First-principles data

[r2SCAN+rVV10] (111) surface of cubic bixbyite Y2O3, initially clean, after substitution of 2 Cl for each of 1.5 O atoms per nm², reaction O(surface) + 2 HCl(g) → 2 Cl(surface) + H2O(g), 1.94 nm² supercell (remark: not checked against measurements): mean reaction energy (from zero up to this coverage) = -3.81 eV, mean reaction energy (from 0.5 per nm² up to this coverage) = -3.74 eV
[r2SCAN+rVV10] polar orthorhombic (Pca21) ZrO2 with Al on 12.5% of the cation sites, Ti on 6.25% of the cation sites and compensating vacancies on 3.12% of the O sites, stress-free, one quasi-random Zr26Al4Ti2O62 cell: mean static permittivity (at fixed strain) = 24.8, static permittivity along the long axis a (at fixed strain) = 20.4, static permittivity along b (at fixed strain) = 26.2, static permittivity along the polar axis c (at fixed strain) = 27.7
[harmonic transition-state theory on r2SCAN+rVV10//rev-vdW-DF2] reaction Al(CH3)3* → Al(CH3)2* + CH3* on Al/Ni-terminated NiAl(110) precovered with 1.8 (Cp) per nm², supercell area of 1.64 nm² (remark: the same calculation in rev-vdW-DF2 missed its lab check on clean surfaces' barriers; may be too fast, as any rise to the separated fragments isn't counted): log10 of the forward rate constant in s⁻¹ (200 °C) = 12.7, log10 of the forward rate constant in s⁻¹ (300 °C) = 12.6, log10 of the forward rate constant in s⁻¹ (400 °C) = 12.6, log10 of the reaction probability per collision from the gas (300 °C, if the layer doesn't block it) = 0.0
[ωB97X-D3(BJ)] gaseous HfCl3I⁻, doublet, anion of: trichloroiodohafnium: zero-point energy = 0.095 eV, lowest harmonic wavenumber = 47 cm-1, highest harmonic wavenumber = 329 cm-1